| Crystal | Case | Functional | Remark | Mixing energy relative to isostructural SbTaSe4 and BiTaSe4 sheets [meV atom⁻¹] |
|---|---|---|---|---|
| BiSbTa2Se8 | sheet | rev-vdW-DF2 | doubtful: the cell and its end members may not have kept one structure | 1.937 |
| BiSb3Ta4Se16 | free-standing 2D crystal | PET-MAD-S 1.6 (machine-learned potential) | - | 0.644 |